Simulation summary

With r2SCAN on a learned potential's paths, we obtain for migration of the O vacancy in Sr3SmRhO6 in R-3c (ion charge: -2, path: the easiest that leads in all three directions) a migration barrier E_m for 3D percolation of 1.41 eV.
With r2SCAN on a learned potential's paths, we obtain for diffusion of interstitial O in Cd2OS in I-42d (path: the easiest that leads in all three directions) a migration barrier E_m for 3D percolation of 1.79 eV.
Calculations on Pd migration by the interstitial mechanism in CaPd2Si2 in I4/mmm (path: the easiest that leads in all three directions) with r2SCAN on a learned potential's paths yield a migration barrier E_m for 3D percolation of 1.49 eV.